Simulation summary

FrTlCl3, (110) thin film, about 8 Å thick by mBEEF -> ionisation energy 6.85 eV
triclinic Sc2GeTe4 (P-1) by HSE06 hybrid DFT -> calculated bandgap energy 0.85 eV
Fe11Co (P-6m2), Al substituting for Fe (site 6 of 6), 9.09% Al by DFT-LDA -> near-Fermi-level density of states (DOS, window half-width ≈ 0.4 eV) 1.568 states/eV per atom, spin polarisation near the Fermi level -23.98 %, net μ_spin per cell 25 Bohr magnetons, largest local magnetic moment (spin contribution) 2.451 Bohr magnetons
(001) orthorhombic Cu5Zn6 surface (Immm), 11.3 Å film by PBEsol+D3 -> calculated bandgap energy 0.00 eV
orthorhombic Ag3PSe4 (Pmn2_1), substitutional Te impurity at the P site, 1 in 4 by optPBE-vdW (remark: doubtful: it includes the strain energy of another functional's geometry) -> energy of substitution 0.88 eV
(010) monoclinic ordered Pb2CdS1.5Se1.5 surface (C2/m), 18.5 Å film by HISS+SOC -> calculated direct band gap 1.017 eV
(11-20) rhombohedral ordered Cd0.8Zn0.2O surface (R3m), 5.2 Å film by r2SCAN meta-GGA -> ionisation energy 5.65 eV
cubic Lu6In2O (Fm-3m) by r2SCAN meta-GGA -> ΔE_f -0.94 eV per atom
(11-20) trigonal Pt2NiCuAl6 surface (P3m1), 6.2 Å film by r2SCAN meta-GGA -> workfunction 4.77 eV
triclinic AuSiAs (P1) by r2SCAN meta-GGA -> unit-cell parameter a 4.815 Å, b lattice parameter 4.815 Å, c lattice constant 6.239 Å
rhombohedral Sr4AuN2I (R-3m), substitutional Te impurity at the I site, 1 in 4 by r²SCAN+D4 (remark: doubtful) -> net μ_spin per cell 0.987 Bohr magnetons, largest local magnetic moment (spin contribution) 0.295 Bohr magnetons
(100) tetragonal Ca4Mg surface (I4/m), 9.6 Å film by r²SCAN+rVV10 -> specific surface energy 0.68 J/m2
rhombohedral MnPt3O8 (R-3m), 2D sheet, 1 layer by r²SCAN+rVV10 (remark: not the ground state) -> magnetic moment per atom 0.25 Bohr magnetons per atom
orthorhombic In3Sn5 (Pmmm), neutral In-site vacancy (next to 2 In and 10 Sn), 32-atom cell by HSE06 hybrid DFT -> near-Fermi-level density of states (DOS, window half-width ≈ 0.4 eV) 0.461 states/eV per atom
CrMn2Al (P4/mmm), neutral Mn-on-Cr antisite, 32-atom cell, from the pure elements by r2SCAN meta-GGA (remark: doubtful) -> E_form 0.18 eV
tetragonal LaIrPdAs2 (P4/nmm), substitutional Pb impurity at the As site (5-fold site), 1 in 16 by HISS (remark: doubtful: the differences between the cells may be largely numerical noise or rounding) -> near-Fermi-level density of states (DOS, window half-width ≈ 0.4 eV) 0.310 states/eV per atom
(001) orthorhombic BaCrO4 surface (Cmcm), 4.0 Å film by GGA-PBEsol -> ionisation energy 6.69 eV
(010) orthorhombic ordered In0.2Al0.8As0.6Sb0.4 surface (Imm2), 4.2 Å film by r2SCAN meta-GGA -> calculated bandgap energy 1.66 eV
Ti2Rh4Ni2B (I4/mmm), Hf substituting for Ti, 1 in 8 by rev-vdW-DF2 -> near-Fermi-level density of states (DOS, window half-width ≈ 0.4 eV) 0.565 states/eV per atom
trigonal Hf7ZrC3N5 (P3m1), substitutional O impurity at the N site (site 1 of 5), 20% O by HISS -> near-Fermi-level density of states (DOS, window half-width ≈ 0.4 eV) 0.198 states/eV per atom
tetragonal Fe4Co3 (I4/mmm) by PET-OMat-S (machine-learned potential) -> ΔE_f -0.05 eV per atom
MgIr4Zn2Ga (P4/mmm), neutral Zn vacancy (site 2 of 2), 32-atom cell by r²SCAN+SOC -> near-Fermi-level density of states (DOS, window half-width ≈ 0.4 eV) 0.676 states/eV per atom
monoclinic CdHg2Te3 (Cc) by N12 (remark: doubtful: it includes the strain energy of another functional's geometry) -> ΔE_f -0.23 eV per atom
MgNiSi (P4/nmm) by DFT-LDA -> calculated bandgap energy 0.00 eV